DFT results

| crystal | symmetry | case | theory | remark | result |
|---|---|---|---|---|---|
| indium gallium zinc oxide (InGaZnO₄) | P2/m | Oᵢ center, Ga and Zn ordered in rows, charge -1, spin 1/2, about Cs symmetry, nucleus: O with 1 Ga at 1.92 Å, 2 Zn at 1.95 to 1.96 Å and 1 O at 2.08 Å, part of the defect and with the most spin | r2SCAN on HSE06 geometries | this charge is never the stable one; the state is in doubt; in a test radical the isotropic part was over 25% off the all-electron value | Fermi contact hyperfine coupling a_iso of ¹⁷O -87.5 MHz; A_dip(¹⁷O) (A∥ = A_iso + 2A_dip) -77.8 MHz |
| α-aluminum(III) oxide | R3̄c | Fe_Al center, charge -2, spin 3/2, about C3 symmetry, nucleus: O with 4 Al at 1.85 to 1.97 Å, 3.23 Å from the atom with the most spin, mean of 3 alike | PBEsol on HSE06 geometries | - | Fermi contact hyperfine coupling a_iso of ¹⁷O -0.01 MHz; A_dip(¹⁷O) (A∥ = A_iso + 2A_dip) -0.39 MHz; ¹⁷O nuclear quadrupole coupling e²Qq/h 2.17 MHz; net unpaired spin inside the atomic Voronoi polyhedron 0.004 electrons |
| baddeleyite-type hafnium(IV) oxide | - | Au_Hf center, charge -2, spin 1/2, about C1 symmetry, nucleus: O with 4 Hf at 2.10 to 2.29 Å, 4.47 Å from the atom with the most spin | HSE | - | Fermi contact hyperfine coupling a_iso of ¹⁷O -5.40 MHz; A_dip(¹⁷O) (A∥ = A_iso + 2A_dip) -1.68 MHz; ¹⁷O nuclear quadrupole coupling e²Qq/h -0.69 MHz; η_Q 0.34; net unpaired spin inside the atomic Voronoi polyhedron 0.010 electrons; net s-electron spin within the atom's projector augmented-wave sphere 0.001 electrons |
| α-quartz silicon(IV) oxide | P3₂21 | Ga_Si–N_O complex, charge +1, spin 1/2, about C1 symmetry, nucleus: O with 1 Si at 1.60 Å and 1 Ga at 1.77 Å, 2.67 Å from the atom with the most spin | DD-PBE0 on HSE06 geometries | - | Fermi contact hyperfine coupling a_iso of ¹⁷O -6.62 MHz; A_dip(¹⁷O) (A∥ = A_iso + 2A_dip) -1.69 MHz; ¹⁷O nuclear quadrupole coupling e²Qq/h -4.69 MHz; net unpaired spin inside the atomic Voronoi polyhedron 0.009 electrons |
| zinc monoxide (ZnO) | - | Ru_Zn center, charge +1, spin 5/2, about C3v symmetry, nucleus: O with 4 Zn at 1.97 to 2.01 Å, 3.19 Å from the atom with the most spin | PBEsol on HSE06 geometries | - | Fermi contact hyperfine coupling a_iso of ¹⁷O -1.48 MHz; A_dip(¹⁷O) (A∥ = A_iso + 2A_dip) -0.38 MHz; ¹⁷O nuclear quadrupole coupling e²Qq/h 0.32 MHz; net unpaired spin inside the atomic Voronoi polyhedron 0.011 electrons |
| zircon-type hafnium(IV) silicate | - | F_O center, charge 0, spin 1/2, about Cs symmetry, nucleus: O with 1 Si at 1.62 Å and 2 Hf at 2.10 to 2.30 Å, 1.62 Å from the atom with the most spin, mean of 2 alike | DD-PBE0 on HSE06 geometries | this charge is never the stable one | Fermi contact hyperfine coupling a_iso of ¹⁷O -39.0 MHz; A_dip(¹⁷O) (A∥ = A_iso + 2A_dip) -8.48 MHz; net unpaired spin inside the atomic Voronoi polyhedron 0.052 electrons |
| monoclinic zirconium(IV) oxide | - | C_O–Hᵢ complex, charge 0, spin 1/2, on the O site with 3 Zr at a mean 2.09 Å, about C1 symmetry, nucleus: O with 4 Zr at 2.17 to 2.31 Å, 2.91 Å from the atom with the most spin | HSE | this charge is never the stable one | Fermi contact hyperfine coupling a_iso of ¹⁷O -9.35 MHz; A_dip(¹⁷O) (A∥ = A_iso + 2A_dip) -3.14 MHz; net unpaired spin inside the atomic Voronoi polyhedron 0.022 electrons; net s-electron spin within the atom's projector augmented-wave sphere 0.001 electrons; local p-channel spin population (PAW-sphere projection) 0.014 electrons |
| β-gallium sesquioxide | - | As_O center, charge +2, spin 1/2, on the O site with 3 Ga at a mean 1.91 Å, about C1 symmetry, nucleus: O with 4 Ga at 1.89 to 2.14 Å, 3.03 Å from the atom with the most spin | HSE | this charge is never the stable one | Fermi contact hyperfine coupling a_iso of ¹⁷O -16.5 MHz; A_dip(¹⁷O) (A∥ = A_iso + 2A_dip) -5.51 MHz; ¹⁷O nuclear quadrupole coupling e²Qq/h -2.67 MHz; η_Q 0.20; net unpaired spin inside the atomic Voronoi polyhedron 0.035 electrons; net s-electron spin within the atom's projector augmented-wave sphere 0.002 electrons |